First-principles data

compound  system  method  remark  result
bare Ru(0001) surface  inhibitor layer of trimethoxy(propyl)silane (bound by Si(nPr)(OMe)3 → SiC6H15O3* + ½ H2), slab cell with a surface area of 1.57 nm²  rev-vdW-DF2//r2SCAN+rVV10  r2SCAN+rVV10 missed its lab check on layers' densities and losses  saturation coverage, until sites run out or further molecules gain over 1.1 eV less than the first 1.9 molecules per nm²
bare Mo(110) surface  inhibitor layer of FC6H4NH2 (bound by FC6H4NH2 → C6H5NF* + ½ H2), slab cell with a surface area of 1.54 nm²  optB88-vdW//r2SCAN+rVV10  r2SCAN+rVV10 missed its lab check on layers' densities and losses; the full layer is bonded otherwise than a lone molecule  saturation coverage, until sites run out or further molecules gain over 2.0 eV less than the first 2.6 molecules per nm²
wz-CoO(0001) with 5.7 bridging OH nm⁻², as a model of the native oxide on cobalt  inhibitor layer of acetylacetone (enol) (bound by Hacac + OH* → C5H7O2* + H2O), slab cell with a surface area of 1.40 nm²  rev-vdW-DF2//r2SCAN+rVV10  r2SCAN+rVV10 missed its lab check on layers' densities and losses; this method nearly closes the oxide's gap  saturation coverage, until sites run out or further molecules gain over 0.9 eV less than the first 2.8 molecules per nm²
bare Cu(111) surface  inhibitor layer of trimethoxy(phenyl)silane (bound by SiPh(OMe)3 → SiC9H13O3* + ½ H2), slab cell with a surface area of 1.48 nm²  RPBE//r2SCAN+rVV10  r2SCAN+rVV10 missed its lab check on layers' densities and losses; the full layer is unfavourable at 200 °C and 100 Pa; this layer may not form  saturation coverage, until sites run out or further molecules gain over 0.5 eV less than the first 2.7 molecules per nm²
SiOCH model surface of methylated a-SiO2 (2.8 Si-CH3/nm², 1.4 OH/nm²)  inhibitor layer of phenol (bound by phenol → C6H5O* + H*, opening a bond of the surface), slab cell with a surface area of 1.45 nm²  ωB97M-V//r2SCAN+rVV10  r2SCAN+rVV10 missed its lab check on layers' densities and losses; one patch of a glass that a learned potential made; the slab may have a lower form; this layer may not form  saturation coverage, until sites run out or further molecules gain over 0.5 eV less than the first 3.4 molecules per nm²
clean TiN(100)  inhibitor layer of imidazole (bound by imidazole → C3H3N2* + ½ H2), slab cell with a surface area of 1.78 nm²  r2SCAN+rVV10  this method missed its lab check on layers' densities and losses  saturation coverage, until sites run out or further molecules gain over 0.6 eV less than the first 3.9 molecules per nm²
a-HfO2 (6.7 OH/nm²)  inhibitor layer of 1,2-ethanedithiol (bound by ethanedithiol + OH* → C2H5S2* + H2O), slab cell with a surface area of 1.19 nm²  optB88-vdW//r2SCAN+rVV10  r2SCAN+rVV10 missed its lab check on layers' densities and losses; one patch of a glass that a learned potential made; the full layer is unfavourable at 200 °C and 100 Pa  saturation coverage, until sites run out or further molecules gain over 0.7 eV less than the first 3.3 molecules per nm²
a-Al2O3 (7.2 OH/nm²)  inhibitor layer of hexanethiol (bound by HexSH + OH* → C6H13S* + H2O), slab cell with a surface area of 1.11 nm²  r2SCAN+rVV10  this method missed its lab check on layers' densities and losses; one patch of a glass that a learned potential made; the slab has a lower form  saturation coverage, until sites run out or further molecules gain over 0.5 eV less than the first 4.5 molecules per nm²